First-principles data

When a vacuum-separated Hf₀.₅Zr₀.₅O₂ (001) slab containing 6 cation layers and constructed from the monoclinic structure (space group P21/c) (layer-ordered Hf/Zr, (2×1) surface cell, no adsorbates, 1 Sr on Hf sites with 1 O vacancy per 53 Å² cell, dopants one cation layer below the surface on the face with the lower pre-doping vacuum level) is calculated with LDA on r²SCAN+rVV10 geometries (remark: the same calculation in r2SCAN+rVV10 missed its lab check; includes a lasting rearrangement of the host), the segregation energy from the film center, negative if favorable is -0.758 eV per Sr.

When the reaction SiH3CH3(g) → SiH3* + CH3* (dissociative adsorption; SiH3 goes to the Ge rest atom and CH3 to the Ge adatom) at an adatom and the nearest rest atom (bare Ge and bare Ge) on clean Ge(111)-2×2 adatom surface (lateral cell area of 1.66 nm²) is calculated with RPBE//r²SCAN+rVV10 (remark: not checked against measurements), the E_ads of the unreacted molecule (negative = bound) is 0.19 eV and the reaction energy relative to the separated reactants is -0.16 eV.

We ran TASK on V_O near the interface of amorphous Al₂O₃ deposited on monolayer WSe₂ (interface 1, depth 2.1 Å into a-Al₂O₃, 3 aluminum neighbors) (remark: one site in one model; a metastable level in HSE06; the same calculation in HSE06 missed its lab check) and found that its Et − EV (+1/0, ML WSe₂) is 1.06 eV.

We ran r²SCAN+rVV10 on the etch step (*Si)(*SiH)2SiCl + Cl2(g) → (*SiH)2SiCl2 + *SiCl (Cl2 breaking the Si-Si back bond) on H-terminated Si(110) (one H per surface Si atom) (1.25 nm² slab model) (remark: its k-points omit Γ, so the gap may be too wide) and found that its highest occupied level of the slab relative to the vacuum level before reaction is -5.47 eV, its vacuum-aligned LUMO level of the starting slab is -3.39 eV, its E_HOMO − E_vac of the slab (after the step, any gaseous product desorbed) is -5.78 eV and its position of the slab's lowest empty electronic level after the step and loss of any gaseous product (vacuum level set to zero) is -3.69 eV.

When polar orthorhombic ZrO₂ (space group Pca2_1) with 6.25% of the cations replaced by Ca and 12.5% by Nb (σ = 0, Zr₂₆Nb₄Ca₂O₆₄ SQS (one configuration), lowest path found for P reversal of 32 f.u., no constraint on the path) is calculated with HSE06 on r²SCAN+rVV10 geometries, the calculated energy gap (at the transition state) is 4.65 eV.

When the gas-phase dissociative electron attachment e⁻ + Nb(tBu)F4 → Nb(tBu)F3 + F⁻ is calculated with B2GP-PLYP-D3(BJ)//ωB97X-D3(BJ) (remark: not checked against measurements), the thermodynamic threshold energy at 0 K is 2.00 eV.

We ran DD-RSH-CAM on Ru at the Al position in GaAlSb₂ (gallium aluminum antimonide) (P-4m2) (chemically ordered alloy) and found that its r_min(Ru–Sb), charge state q = +1 is 2.53 Å, its off-center displacement of Ru (charge state +1) is 0.09 Å, its r_min(Ru–Sb), charge state q = 0 is 2.55 Å, its off-center displacement of Ru (charge state 0) is 0.07 Å, its r_min(Ru–Sb), charge state q = -1 is 2.57 Å and its off-center displacement of Ru (charge state -1) is 0.02 Å.

When Si-site As in the core of the 90° Si-core Shockley partial in SiC (F-43m) (Burgers vector 1/6⟨112⟩, line along ⟨110⟩, glide plane (111), core structure: glide set, with the double-period reconstruction, one defect per 12.3 Å of line) is calculated with r2SCAN (remark: this method missed its lab check in Si), the binding energy to the dislocation (positive = attractive) at a Fermi level 0.52 eV above the VBM is 0.91 eV and the binding energy to the dislocation (positive = attractive) at a Fermi level 1.72 eV above the VBM is 0.91 eV.

When a t-HfO₂ (112) slab in vacuum (P42/nmc, 8 cation layers) (reference cell for hkl: 3.6 × 3.6 × 5.2 Å, adsorbate loading per face: 1 NH₃ per 36 Å²) is calculated with r²SCAN+rVV10 (remark: not checked against measurements; it may have no barrier to the lower form; sensitive to the arrangement of H; only metastable), the mean d(cation–NH₂) for NH₂ bonded to 1 cation on the face with higher E_vac is 2.07 Å, the average partial charge (Bader) on NH₂ attached to 1 cation on the face where the vacuum level is higher is -0.58 e, the mean cation–O bond length for 3-coordinate O on the higher-vacuum-level side is 2.09 Å, the average Bader charge of O bonded to 3 cations at the surface with the higher vacuum level is -1.30 e, the mean d(cation–OH) for OH bonded to 1 cation on the face with higher E_vac is 1.94 Å and the average partial charge (Bader) on OH attached to 1 cation on the face where the vacuum level is higher is -0.65 e.

When an O atom (neighbours Ga at 1.86 Å (which has 4 O), Ga at 1.98 Å (5 O), Ga at 2.00 Å (4 O), Ga at 2.14 Å (4 O); 3.1 Å from the defect) at an O vacancy (charge +1; the missing O was bonded to 2 Ga and 1 Zn; nearest metals Ga at 1.7 Å, Zn at 2.3 Å, Ga at 3.1 Å, Ga at 3.3 Å and Ga at 3.4 Å) in Ga-Zn-O in the amorphous phase (Ga:Zn at. ratio 2:1) is calculated with HSE06 on r²SCAN geometries (remark: a learned potential made the glass; it may ionize in a larger cell; this form is never the stable one in HSE06), the s-like net spin within the atom's PAW radius is 0.008 electrons and the l = 1 projected spin population in the atom's PAW augmentation sphere is 0.041 electrons.

When gaseous LiCl (name: lithium chloride) is calculated with G0W0@ωB97X-D3(BJ)//ωB97X-D3(BJ), the ionization energy of occupied level 1, counted from the highest, degenerate levels grouped is 9.9 eV.

When a Si vacancy near the interface in a ZrO₂/SiO₂/Si(001) stack (Si side of interface 1 (upper Si(001) face adjoining SiO₂), depth 7.2 Å, site with 4 Si neighbors) is calculated with HISS (remark: one site in one model; shallow levels aren't counted; a nearby site is lower; a lower state of another sort isn't counted; the defect moves or rebonds away from this site), the ground-state charge state in the p-type limit (EF at the Si VBM) is 1 e and the stable charge state at the Si CBM is -2 e.